rhombohedral ZrHf3N3(11-20) surface [No. 160], film 4.8 angstroms in thickness by hybrid DFT (HSE06) (remark: doubtful: the average over energy may be far from the value at the Fermi level itself, and can even change the other way) -> N(E) within ~0.2 eV of EF 0.416 states/eV per atom
monoclinic Ta2AlScO8 [No. 10], neutral oxygen vacancy (next to 1 Al and 2 Ta), 24-atom supercell by DFT (r2SCAN) -> average outward displacement of the defect's nearest neighbors 0.024 angstrom, largest host-atom relaxation distance 0.253 angstrom
monoclinic Zn4Be2SeTe5 [No. 8], neutral zinc vacancy (site 3 of 4), 36-atom supercell, elemental reference states by r2SCAN+SOC (remark: doubtful: it includes the strain energy of another functional's geometry) -> defect formation enthalpy ΔHf 2.09 eV
monoclinic AgSbSe3 [No. 12] by DFT (LDA) (remark: doubtful: it includes the strain energy of another functional's geometry) -> E_f -0.07 eV/atom
monoclinic Sn3S4Se2 [No. 12] by rev-vdW-DF2 (remark: doubtful) -> conduction-band effective mass 0.35 m_e
tetragonal CdAs2 [No. 98], substitutional tungsten on the cadmium site, site fraction 1/8 by AM05 (remark: doubtful: the moment doesn't fit the electron count, so bands are partly filled on this k-mesh) -> theoretical HOMO-LUMO energy gap ΔEHL 0.000 eV
monoclinic Al2InScN4(010) surface [No. 12], film 6.1 angstroms in thickness by HISS -> E_vac − E_VBM 5.06 eV
hexagonal Al6Au3Sr2(10-10) surface [No. 189], film 6.9 angstroms in thickness by DFT (r2SCAN) (remark: doubtful) -> N(E) within ~0.2 eV of EF 0.564 states/eV per atom
tetragonal AgPd3Ca2Sb4 [No. 115], neutral calcium on the palladium site (5-fold site), 30-atom supercell, elemental reference states by hybrid DFT (HSE06) (remark: doubtful: it includes the strain energy of another functional's geometry) -> defect formation enthalpy ΔHf 1.47 eV
cubic SnRa2(111) surface [No. 225], film 9.8 angstroms in thickness by hybrid DFT (HSE06) -> theoretical E_gap 0.24 eV
rhombohedral Sn4PdIr2 [No. 166], substitutional zinc on the tin site (6-fold site), site fraction 1/16 by PET-OMat-S (machine-learned potential) -> ΔE_sub 0.79 eV
orthorhombic Ag2S3 [No. 43] by hybrid DFT (HSE06) -> theoretical minimum vertical band gap 1.989 eV
orthorhombic PtTaSe5 [No. 63] by r2SCAN+D3(BJ) -> E_f -0.60 eV/atom
monoclinic HgCd2SeTe2 [No. 8], neutral tellurium vacancy (next to 2 Cd and 2 Hg), 36-atom supercell by DD-r2SCANH -> theoretical widest gap in the density of states around EF 1.586 eV, theoretical HOMO-LUMO energy gap ΔEHL 1.586 eV
MoP [I41md], (110) surface, 5.6 Å film by hybrid DFT (HSE06) -> work function Φ 4.46 eV
monoclinic Mo2Sc2C3 [No. 12] by PET-OMat-S (machine-learned potential) -> E_f -0.50 eV/atom